First-principles data

Formula & Symmetry & Case & Functional & Result \\
\hline
Sc2S2Te & Immm & +3% biaxial strain in the (100) plane & DFT (PBEsol) & lowest Γ-point phonon frequency excluding acoustic modes (imaginary reported as negative) 49.11 cm⁻¹ \\
trigonal Sn$_4$Si$_3$C & P3m1, no. 156 & ε$_{biax}$ = +2.25% in the (0001) plane & GAM & volume per atom 26.3 Å³/atom \\
monoclinic In$_4$Se$_5$S & Cm, no. 8 & uniaxial strain ε = -1.2% along [010] & rVV10 & volume per atom 26.4 Å³/atom \\
Ni2GeO4 & Fd-3m & at 4 GPa & hybrid DFT (HSE06) & volume per atom 9.8 Å³/atom \\